DFT results

monoclinic CsInTe<sub>2</sub> (C2/c) was studied in r2SCAN+rVV10, where its formation energy equals -0.92 eV per atom. Within r²SCAN, RbTa9C9 (P4/mmm) is found to have a formation energy of -0.55 eV per atom. Within r²SCAN, tetragonal Er<sub>5</sub>Pd<sub>2</sub>Cu (I4/mcm) is found to have a formation energy of -0.53 eV per atom. Within r²SCAN, monoclinic Rh<sub>7</sub>CuGe<sub>8</sub> (Pm) is found to have a formation energy of -0.49 eV per atom. Within r²SCAN, orthorhombic Al<sub>3</sub>PSe<sub>3</sub> (Cmc2<sub>1</sub>) is found to have a formation energy of -0.91 eV per atom. Within r2SCAN+rVV10, trigonal Cs<sub>2</sub>Sc<sub>5</sub>Cu<sub>6</sub>Sn<sub>6</sub> (P3m1) is found to have a formation energy of -0.49 eV per atom. tetragonal Li<sub>3</sub>VSe<sub>4</sub> (I-42m) was studied in r²SCAN, where its formation energy equals -1.08 eV per atom. triclinic KMg<sub>3</sub>AlGe<sub>3</sub>O<sub>10</sub>(OH)F (P1) was studied in r²SCAN, where its formation energy equals -2.45 eV per atom. tetragonal Zn<sub>15</sub>PbSn<sub>8</sub>Si<sub>8</sub>P<sub>32</sub> (P-4) was studied in r2SCANh, where its formation energy equals -0.30 eV per atom. hexagonal CoSn (P6<sub>3</sub>/mmc) was studied in r²SCAN, where its formation energy equals 0.09 eV per atom. In experiments on CoSn (P6/mmm), the formation enthalpy is -7 kcal/mol (298 K). SbOCl (Pnma) was studied in r2SCAN+D4, where its formation energy equals -1.30 eV per atom. Experiment gives SbOCl (monoclinic, P21/c) a formation enthalpy of -374 kJ/mol. rhombohedral YZr<sub>12</sub>C<sub>8</sub>O<sub>8</sub> (R-3m) was studied in r²SCAN, where its formation energy equals -2.10 eV per atom. Within r²SCAN, monoclinic Zn<sub>2</sub>GaPN<sub>4</sub> (Pm) is found to have a formation energy of -0.59 eV per atom. K4Mg2OSe3 (Cm) was studied in r²SCAN, where its formation energy equals -1.55 eV per atom. Within r²SCAN, Pd4HgZn2Bi (I4/mmm) is found to have a formation energy of -0.34 eV per atom. Within r2SCAN+rVV10, HgZnGa3As3Se2 (P1) is found to have a formation energy of -0.46 eV per atom.